Calculated properties

rev-vdW-DF2//r2SCAN+rVV10 predicts that the reaction O-H* + InMe3 → O-InMe2* + CH4 (first ligand exchange) on dried amorphous SiO2, with strained, exposed Si and 1.4 free OH per nm² (A_cell = 1.45 nm²) (remark: not checked against measurements; may bind too strongly, as part of the slab is held; one patch of a glass that a learned potential made) has an adsorption energy prior to reaction (negative values indicate binding) of -0.75 eV.